DFT results

Within GGA-PBEsol, TlIn3H4S4 [P1, No. 1] is found to have a theoretical direct band gap of 1.238 eV.
Tl2H2I3Br [Fmm2, No. 42] (-1% (001) biaxial strain) was studied in GGA-PBEsol (remark: without LO-TO splitting), where its highest Γ-point phonon frequency equals 1117 cm-1.
BaRh2Sb2 [I4/mmm, No. 139] was studied in TM, where its V/N equals 24 Å³/atom.
Ba2IrO4 [I4/mmm, No. 139] (uniaxial strain ∥ [110]: -1.5%) was studied in optB88-vdW (remark: without LO-TO splitting), where its highest Γ-point phonon frequency equals 572 cm-1.
RbNa2Bi [Fm-3m] was studied in LDA, where its V/N equals 30 Å³/atom.
InGa5Sb6 [P-4m2] was studied in r²SCAN, where its V/N equals 30 Å³/atom.
Ti2TaAl [Fm-3m, No. 225] was studied in MACE-MPA-0 (machine-learned potential) (remark: without LO-TO splitting), where its highest Γ-point phonon frequency equals 319 cm-1.
Cd3Ag3Al2 [P-62m, No. 189] was studied in GGA-PBEsol, where its E_form equals 0.1 eV per atom.
Lu3AlC2F4 [Cm, No. 8] was studied in PET-MAD-S 1.6 (machine-learned potential), where its E_form equals -2.5 eV per atom.
Within r²SCAN, W2AlC [P63/mmc, No. 194] is found to have a theoretical E_g of 0.0 eV.
Y2AlC [R-3m] was studied in r²SCAN, where its density equals 4.108 g cm⁻³, its mean nearest-neighbour (NN) spacing equals 2.684 Å, its length of lattice vector a equals 3.578 Å, its unit-cell edge length c equals 23.72 Å and its Al-site bond length averaged over the 12 nearest neighbours equals 3.445 Å.
Within r²SCAN, Ir3Zn [P4/mmm] (remark: without LO-TO splitting) is found to have a highest Γ-point phonon frequency of 209 cm-1.